crystal & space group & case & functional & remark & excess energy with respect to bulk at 0 K [eV per atom] & excess energy per unit nominal surface area at 0 K [J m-2] \\
\hline
AuAl2 & Fm-3m & free-standing 2.34 nm thick (110) film, 11 atomic layers & RPBE on rescaled r2SCAN geometries & not checked against measurements & 0.102 & 1.02 \\